First-principles data

r2SCAN run on Al2 Er3 (space group P42/mnm, no. 136) finished: highest phonon frequency = 311 cm-1, mean phonon frequency = 141 cm-1, Debye temperature of the mean phonon frequency = 270 K, widest phonon gap = 76 cm-1, zero point energy = 26.2 meV/atom, isochoric specific heat at 298 K = 0.214 J/(g K)
HSE06 + spin-orbit coupling run on La1 O6 Y3 (space group C2, no. 5), electron transport finished: Seebeck coefficient at 600 K (doping 1e+18 per cm³) = -511 μV/K, Seebeck coefficient at 600 K (doping 1e+19 per cm³) = -315 μV/K, Seebeck coefficient at 600 K (doping 1e+20 per cm³) = -138 μV/K, Seebeck coefficient at 600 K (doping 1e+21 per cm³) = -15 μV/K
HSE06 + spin-orbit coupling run on As1 Ge1 Te3 (space group P-31m, no. 162), mobile holes (h⁺) finished: Seebeck coefficient at 300 K (doping 1e+18 per cm³) = 540 μV/K, Seebeck coefficient at 300 K (doping 1e+19 per cm³) = 343 μV/K, Seebeck coefficient at 300 K (doping 1e+20 per cm³) = 153 μV/K, Seebeck coefficient at 300 K (doping 1e+21 per cm³) = 30 μV/K
r2SCAN run on Fe1 Sb1 Ti1 (space group F-43m, no. 216) finished: rms displacement along one axis at 0 K (Ti) = 0.045 Å, rms displacement along one axis at 0 K (Fe) = 0.040 Å, rms displacement along one axis at 0 K (Sb) = 0.033 Å
HSE06 + spin-orbit coupling run on scheelite-type silver perrhenate, electron transport finished: Seebeck coefficient at 600 K (doping 1e+18 per cm³) = -666 μV/K, Seebeck coefficient at 600 K (doping 1e+19 per cm³) = -468 μV/K, Seebeck coefficient at 600 K (doping 1e+20 per cm³) = -273 μV/K, Seebeck coefficient at 600 K (doping 1e+21 per cm³) = -99 μV/K
r2SCAN run on Ca3 Na2 O9 Ta2 (space group R32, no. 155) (remark: signs depend on the cell's orientation) finished: ions' part of the Pockels coefficient (r11) = -0.77 pm/V, ions' part of the Pockels coefficient (r41) = 0.12 pm/V
r2SCAN and r2SCAN+rVV10 run on rhenium ditelluride (space group P-1, no. 2) finished: static dielectric constant = 15.7
r2SCAN run on sodium yttrium borohydride (space group C2221, no. 20) finished: highest phonon frequency = 2586 cm-1, highest longitudinal phonon frequency at gamma = 2586 cm-1
r2SCAN + spin-orbit coupling run on gallium(III) sulfide (space group Cm, no. 8), electron transport finished: highest power factor over relaxation time (300 K) = 7.9 ×10¹⁰ W/(m K² s), highest power factor over relaxation time (600 K) = 24 ×10¹⁰ W/(m K² s), highest power factor over relaxation time (900 K) = 42 ×10¹⁰ W/(m K² s)
r2SCAN+U run on Ba1 Br1 Mn1 O2 (space group Cmcm, no. 63), 600 K finished: lattice thermal conductivity = 2.4 W/(m K), isotopically pure lattice thermal conductivity = 2.4 W/(m K), lattice thermal conductivity in 100 nm grains = 2.2 W/(m K), lattice thermal diffusivity = 1.3 mm²/s, isochoric heat capacity = 1.78 MJ/(m³ K), heat capacity weighted anharmonic linewidth percent of frequency = 4.1
r2SCAN run on TbPdAl (space group P-62m) finished: resistivity at 300 K (a) = 59 μΩ cm, resistivity at 300 K (c) = 23 μΩ cm
HSE06 + spin-orbit coupling run on spinel magnesium orthogermanate, electron transport finished: highest power factor over relaxation time (300 K) = 2.4 ×10¹⁰ W/(m K² s), highest power factor over relaxation time (600 K) = 6.8 ×10¹⁰ W/(m K² s), highest power factor over relaxation time (900 K) = 12 ×10¹⁰ W/(m K² s)
HSE06 + spin-orbit coupling run on C40 CrSi2 (space group P6222), holes finished: Seebeck coefficient at 900 K (doping 1e+18 per cm³) = 760 μV/K, Seebeck coefficient at 900 K (doping 1e+19 per cm³) = 585 μV/K, Seebeck coefficient at 900 K (doping 1e+20 per cm³) = 388 μV/K, Seebeck coefficient at 900 K (doping 1e+21 per cm³) = 202 μV/K
r2SCAN+U run on Ba3NiO4 (space group R-3) finished: thermal pressure at 300 K (a) = 3.7 MPa/K, thermal pressure at 300 K (b) = 3.7 MPa/K, thermal pressure at 300 K (c) = 3.7 MPa/K
r2SCAN run on cubic perovskite CsCdF3 (space group Pm-3m), at 300 K finished: frequency below which heat is carried in 100 nm grains (50%) = 85 cm-1, frequency below which heat is carried in 100 nm grains (90%) = 207 cm-1
r2SCAN run on B4 Ca1 S7 (space group Pmn21, no. 31), 600 K finished: frequency below which heat is carried (50%) = 207 cm-1, frequency below which heat is carried (90%) = 365 cm-1